DFT results

When the (11-20) surface of Mg2Cd2Se3Te (space group R3m) (6.5 Å film) is calculated with r2SCAN+D3(BJ)-ATM, the CBM depth below vacuum is 3.53 eV.
When the (010) surface of Hf6In5Sb (space group Cmmm) (6.6 Å film) is calculated with AM05, the density of states N(E) averaged over approximately E_F ± 0.2 eV is 0.895 states/eV per atom.
When Au substituting for Cd (site 1 of 4) in Mg3Cd4S6Se (space group Cm) (1 in 8) is calculated with DFT (r2SCAN), the energy of substitution is 2.48 eV.
We ran hybrid DFT (HSE06) on neutral Ti(Mo) (site 1 of 5) in Mo5N4Ti2V (space group Pmm2, No. 25) (24-atom cell, from the pure elements) (remark: doubtful: it includes the strain energy of another functional's geometry) and found that its defect formation energy is -1.76 eV.